Simulation summary

| Formula | Symmetry | Functional | Result |
|---|---|---|---|
| Al6P3Sb2As | C2 | DFT (PBE) | Sb–neighbour distance averaged over the 4 closest atoms 2.629 angstrom; As–neighbour distance averaged over the 4 closest atoms 2.478 angstrom |
| In3P2Sb | Pm | DFT (PBEsol) | Sb–neighbour distance averaged over the 4 closest atoms 2.770 angstrom |